Simulation summary

| Compound | Symmetry | System | Theory | Remark | Ionization energy [eV] |
|---|---|---|---|---|---|
| RbNa5As2 | Immm | (010) surface, 13.4 Å film | DFT-HSE06 | - | 2.9 |
| rhombohedral FrOsF₆ (112̄0) surface | R3̄, No. 148 | slab thickness = 12.1 Å | DFT-PBEsol | - | 6.6 |
| PbO₂ | - | thin film exposing the (010) face, approximately 15 Å thick | BEEF-vdW | - | 7.6 |
| triclinic Cd₂CuP₂O₈ (001) surface | P1̄, No. 2 | slab thickness = 19.5 Å | r2SCAN+D3(BJ)-ATM | - | 6.6 |
| orthorhombic Cd₃STe₂ (010) surface | Imm2, No. 44 | slab thickness = 13.3 Å | SCAN | - | 5.5 |
| In₂S₂Se | - | free-standing 2D crystal | PBEsol+D3 | - | 6.5 |
| ZrNbNO3 | P21 | (100) surface, 10.0 Å film | DFT-r2SCAN | - | 7.2 |
| cubic Cs₂KCrBr₆ (110) surface | Fm3̄m, No. 225 | slab thickness = 11.8 Å | r2SCAN+rVV10 | - | 6.2 |
| BaMgF₄ | - | thin film exposing the (010) face, ~7 Å thick, outermost F replaced by H | DFT (LDA) | - | 5.6 |
| Sr3SiO | Pnma | (100) surface, 14.1 Å film | r2SCAN+rVV10 | - | 1.9 |
| alpha-MgCl2 | R-3m | sheet, 2 layers | r2SCAN+D3(BJ) | - | 8.6 |
| orthorhombic InCrS₃ | Cmc2₁, No. 36 | free-standing 2D crystal, 2L | r2SCAN+rVV10 | - | 6.4 |
| tetragonal Rb₄KF₅ (100) surface | I4/mmm, No. 139 | slab thickness = 3.9 Å | DFT-r2SCAN | - | 5.9 |
| RuTlF6 | R-3m | (11-20) surface, 11.5 Å film | DFT (LDA) | - | 7.7 |
| monoclinic Hg₃Zn₂Te₅ (100) surface | C2, No. 5 | slab thickness = 15.0 Å | DFT-HSE06 | - | 5.8 |
| triclinic NiCO₅ | P1, No. 1 | free-standing 2D crystal, 1L nanosheet | r2SCAN+rVV10 | doubtful: the run may have ended in a false, metastable or unconverged electronic or spin state | 6.6 |
| rhombohedral MgZn₄S₄Te (112̄0) surface | R3m, No. 160 | slab thickness = 7.9 Å | DFT (LDA) | - | 5.7 |
| trigonal Na₂H₆PtO₆ | P3̄, No. 147 | free-standing 2D crystal, 1L nanosheet | TASK | - | 4.9 |
| tetragonal Na₂CrO₄ (100) surface | I4̄2m, No. 121 | slab thickness = 13.8 Å | DFT (LDA) | - | 7.0 |
| monoclinic Ge₂STe (010) surface | P2₁/m, No. 11 | slab thickness = 8.0 Å | HISS | - | 5.2 |
| tetragonal Rb₂NbO₃F (100) surface | I4mm, No. 107 | slab thickness = 8.0 Å | r2SCAN+D3(BJ) | - | 4.8 |
| monoclinic wolframite-type CuWO4 | P2/c | (001) surface, 5.0 Å film | DFT-r2SCAN | not the ground state | 7.7 |
| orthorhombic At | Cmce, No. 64 | free-standing 2D crystal, 3L | PBEsol+D3(BJ) | - | 5.7 |
| trigonal TiSi₂C₃ (112̄0) surface | P3m1, No. 156 | slab thickness = 9.4 Å | DFT-PBEsol | - | 4.7 |